Simulation summary

formula; system; functional; theoretical widest band gap in the vicinity of the Fermi level [eV]; theoretical energy gap between occupied and unoccupied states [eV]; observed
rutile HfO2; neutral O-site vacancy, 24 atoms per supercell; DFT-HSE06; 3.084; 2.104; undoped HfO2 (phase not stated): band gap = 5.8 eV (approximate value)